{"compound": "KNa2YCl6", "space_group": "#146", "method": "HSE06 hybrid DFT", "theoretical electronic band gap [eV]": 6.95}
{"compound": "Ca3Sn2PbSe6", "space_group": "C2/m", "method": "evGW0@r2SCAN", "theoretical minimum direct band gap [eV]": 0.213}